Computed values

With DFT (PBEsol), we obtain for monoclinic Sr₂RuCoO₆ [C2/m, No. 12] a calculated bandgap of 0.0 eV.
With Stillinger-Weber (force field), we obtain for rhombohedral ordered Hg₀.₄Zn₀.₆S₀.₄Te₀.₆ [R3m, No. 160] (-3% uniaxial strain along [1-100]) a volume per atom of 27 A^3/atom.
Calculations on orthorhombic Au₂SnS₂Se [Cmc2₁, No. 36] with BEEF-vdW (remark: doubtful: it relaxed to a cell whose proportions differ from the given one's by over 8%) yield an average electron effective mass of 0.62 m_e.
Calculations on tetragonal Y₄RuNi₃ [I4/mmm, No. 139] (-0.75% biaxial strain in the (001) plane) with r2SCAN meta-GGA yield a DOS within ~0.4 eV of E_F of 0.584 states/eV per atom, a ΔE vs. the undeformed cell of 1.124 meV atom⁻¹ and a mean biaxial stress (tension positive) of -1.237 GPa.
With TASK, we obtain for tetragonal ordered In₀.₂Al₀.₈As₀.₈Sb₀.₂ [I4̄m2, No. 119] (+1.6% biaxial strain in the (001) plane) a calculated minimum direct energy gap of 1.960 eV.
With BEEF-vdW, we obtain for trigonal KNaPH [P3m1, No. 156] (+1.5% uniaxial strain along [11-20]) an average electron effective mass of 0.26 m_e.
With r2SCAN meta-GGA, we obtain for MgHg3S2Se2 [R3m] (+2% biaxial strain in the (0001) plane) a strain along the (0001) plane normal of -1.783 %.
With SevenNet-0 (machine-learned potential), we obtain for cubic Ta₇Pd [Pm3̄, No. 200] a longitudinal acoustic velocity (polycrystalline average) of 4.271 km/s, an isotropic aggregate V_S of 1.807 km/s and an elastic Debye temperature θ_D of 231.1 K.